When ScInN2 in Pm (-1.5% uniaxial strain along [100]) is calculated with PBEsol, the distance from N to its farthest first-shell neighbor is 2.345 angstrom and the strain averaged over the two transverse directions is 0.371 %. We ran PBEsol on ordered AlAs0.25P0.75 in P-43m and found that its average electron effective mass is 0.29 m₀. We ran WC on Mg2Cd4S3Se3 in P3m1 (at p = 4 GPa) and found that its hole eff. mass (directional harmonic avg.) is 0.373 m₀. When Lu4Ti3O12 in R-3 (ε_biax = -3% in the (0001) plane, all other strains zero) is calculated with PBEsol, the theoretical minimum direct band gap is 3.167 eV.